Calculated properties

r2SCAN predicts that Ca2Cu3AgSb4 [P-4m2, no. 115] has a CIELAB lightness L* of 71, a redness (a*) of -1, a b* coordinate in CIELAB colour space of -6 and a CIELAB chroma of 6.
r2SCAN predicts that Ba2PdCuSn4 [Amm2, no. 38] has a CIELAB lightness L* of 73, a redness (a*) of 0.00, a b* coordinate in CIELAB colour space of 4 and a CIELAB chroma of 4.
r2SCAN predicts that La2Ag3Zn4Al [P-4m2, no. 115] has a CIELAB lightness L* of 81, a redness (a*) of -2, a b* coordinate in CIELAB colour space of 5 and a CIELAB chroma of 5.
r2SCAN gives Pt12AgZn3 [P4/mmm, no. 123] a CIELAB lightness L* of 86, a redness (a*) of -1, a b* coordinate in CIELAB colour space of 6 and a CIELAB chroma of 6.